First-principles data

When nickel substitution for titanium at the TiSi(111)/Si(001) interface (at a coverage of 1.12 × 10¹⁴ atoms cm⁻²) is calculated with HSE06 (remark: another sort of site lies lower; an idealized interface; the same calculation in r2SCAN failed its lab check), the electron barrier height is 0.53 eV and the valence-band Schottky barrier is 0.62 eV.

When LaSi on Si(001), with segregated Se is calculated with r2SCAN with HSE06 band edges (remark: this method failed its lab check), the Schottky barrier height for electrons is 0.26 eV and the Schottky barrier height for holes is 0.86 eV.

We ran r2SCAN+rVV10 with HSE06 band edges on cubic YSe(100) deposited on chalcopyrite-type CuPN2(101) (remark: this method failed a lab check: a barrier's change between two metals on one substrate) and found that its Schottky barrier height for electrons is 1.57 eV and its Schottky barrier height for holes is 1.71 eV.

We ran r2SCAN with HSE06 band edges on the interface between Mo3Si and O-terminated diamond(111) (remark: this method failed its lab check) and found that its Schottky barrier height for electrons is 3.40 eV and its Schottky barrier height for holes is 1.90 eV.